crystal; symmetry; system; functional; remark; result
ordered Sn0.125Ge0.8125Si0.0625; P3m1; neutral Sn-on-Ge antisite (Sn_Ge) (site 9 of 13), 48-atom simulation cell, with respect to the elemental phases; vdW-DF-cx; doubtful: it includes the strain energy of another functional's geometry; defect formation energy 0.30 eV
Na2CsH2F; Immm; neutral vacant F site (Va_F), 30-atom supercell; DFT-r2SCAN; -; "calculated widest gap near the Fermi level 1.754 eV; calculated gap between filled and empty levels 0.759 eV"
Ga3Sr3Si2SbO14; P321; Cd incorporated on the Ga sublattice (Cd_Ga), 16.7% Cd doping; PBEsol+D3(BJ); -; "net spin moment of the cell 0.999 μB; largest spin moment on one atom 0.177 μB"
Nb3S4; P63/m; N incorporated on the S sublattice (N_S) (6-fold site), 1/16 substitution; DFT-PBEsol; -; density of states within about 0.4 eV of the Fermi level 0.408 states/eV per atom
Sc5YP6; C2/m; (010) surface, 16.9 Å thick; N12; -; density of states within about 0.2 eV of the Fermi level 0.214 states/eV per atom
Al2Ti2Hf; P4/mbm; (100) surface, 7.4 Å thick; DFT-r2SCAN; -; "mean distance to the nearest neighbour 2.696 Å; distance between the film's outermost nuclei 6.098 Å; shortest distance between two atoms 2.611 Å"
Zn5Au2Ir; C2/m; neutral Ir-on-Zn antisite (Ir_Zn) (next to 4 Au, 2 Ir and 6 Zn), 32-atom supercell; DFT-r2SCAN; -; "mean outward shift of the defect site's first shell of neighbours -0.001 Å; largest shift of a host atom 0.170 Å"
Hg2OCl; P-1; -; GW (G0W0 from r2SCAN); -; "calculated widest gap near the Fermi level 2.837 eV; calculated gap between filled and empty levels 2.837 eV"
WNb3C4; R-3m; Ta incorporated on the W sublattice (Ta_W), 1/4 substitution; BEEF-vdW; -; substitution energy -1.68 eV
Sn2MoHfSe8; C2/m; -; PET-OMat-S (machine-learned potential); doubtful: it includes the strain energy of another functional's geometry; energy of formation -0.54 eV/atom
Sc2MgB6; P6/mmm; (10-10) surface, 18.6 Å thick; DFT-HSE06; doubtful; work function 3.81 eV
Mo2WSTe4Se; Cm; -; HSE12; doubtful: it includes the strain energy of another functional's geometry; energy of mixing from WMo2SSe5 and WMo2STe5 in the Cm structure 5.183 meV/atom
Zn2Fe; I4/mmm; (110) surface, 7.3 Å thick; DFT-r2SCAN; -; work function 4.33 eV
Sc2MnNiO6; P21/c; (010) surface, 10.7 Å film; DFT-HSE06; not the ground state; net moment 0.50 μB/atom
AgSCO3F3; R-3; two-dimensional crystal, layer count 2; PBEsol+D3(BJ); -; electron affinity 3.49 eV
In2AlCu9; Immm; -; DFT-PBEsol; -; "density of states within about 0.4 eV of the Fermi level 0.265 states/eV per atom; energy of mixing from Cu3Al and Cu3In in the Fm-3m structure -1.581 meV/atom"